Computed values

When Ba<sub>2</sub>CdO<sub>2</sub>S (space group R3m, No. 160) is calculated with r2SCAN+rVV10, the net magnetic moment is 0.0 μB/atom.